La₆BiSbO₆ in #8; DFT (r2SCAN); unit-cell parameter a: 13.90 Å; b: 4.143 Å; unit-cell edge length c: 12.38 Å; theoretical density: 6.696 g/cm^3; mean distance to the closest neighbouring atom: 2.500 Å; conventional unit cell angle β: 118.7 °
HfSn4S4Se6 in P3m1, -1% biaxial strain in the (0001) plane; r2SCAN+D3(BJ); median optical excitation energy: 5.053 eV; strain energy per atom: 2.428 meV atom⁻¹; average in-plane normal stress (+ tensile, − compressive): -1.547 GPa
ReNiSn in #215, pressurized to 20 GPa; MS0; theoretical energy band gap: 0.00 eV
Se3Te2 in Cc, +3.6% biaxial strain in the (001) plane; MGGAC; electron effective mass m*: 0.60 m_0